First-principles data

Q: What does hybrid DFT (HSE06) give for Ir$_{W}$ in 2H-WS$_{2}$?
A: The nearest-neighbour Ir–S distance, charge state +1 is 2.33 angstrom, the off-center displacement of Ir (charge state +1) is 0.28 angstrom, the nearest-neighbour Ir–S distance, charge state 0 is 2.28 angstrom, the off-center displacement of Ir (charge state 0) is 0.51 angstrom, the nearest-neighbour Ir–S distance, charge state -1 is 2.29 angstrom and the off-center displacement of Ir (charge state -1) is 0.58 angstrom.